Crystal & Symmetry & expt. & Method & Energy of formation [eV per atom] \\
\hline
HoNiC2 & Amm2 & - & r2SCAN & -0.47 \\
delafossite copper(I) ferrite & - & formation enthalpy -122.5 kcal/mol (298 K) & r2SCAN+rVV10 & -1.25 \\
Pd2I3Br & P21 & - & r2SCAN & -0.31 \\
Tc4Os4CN & P-6m2 & - & r2SCAN & -0.09 \\
Ti3MoN4 (titanium molybdenum nitride) & P63/mmc & - & r2SCAN & -1.51 \\
Ti2TaO3 & P-6 & - & r2SCAN & -2.38 \\
Al2GeO5 & Pnnm & - & HSE06 & -2.62 \\
SiClF3 & R3m & - & r2SCAN+rVV10 & -2.91 \\